Simulation summary

Within DFT-r2SCAN, the Se_P defect (next to 6 Rh and 3 Ti) in trigonal TiRhP [P31m] (site fraction 1/9) is found to have a lattice parameter a of 6.284 Å, a c-axis lattice parameter of 3.671 Å, an average bond length at the dopant site (9 nearest neighbors) of 2.560 Å and a relative change in volume per atom of 1.551 %.